| formula | system | theory | shortest Ni-Mo distance [Å] | Bader charge of the Ni solute [e] | expansion normal to the boundary, relative to the clean one [Å] |
|---|---|---|---|---|---|
| bcc Mo Σ3 (111)[1-10] symmetric tilt GB with Ni at the boundary | substitutional at Mo site, 5.82 solute atoms/nm² | DFT (r2SCAN) | 2.32 | -0.75 | -0.38 |